Calculated properties

N on the O site near the interface of SiO2 on Si3N4, 5.2 Å into the amorphous SiO2 from interface 2, at a site bonded to 2 Si | HSE06 (remark: one site in one model; not converged with the cell's size; this method missed its lab check; includes rebonding) | Franck–Condon (vertical) transition level from charge 0 to -1, above Ev of a-Si3N4: 2.92 eV | relaxation energy after the vertical transition from charge 0 to -1: 2.08 eV | ΔQ between the relaxed geometries of charge states 0 and -1: 13.6 amu^½ Å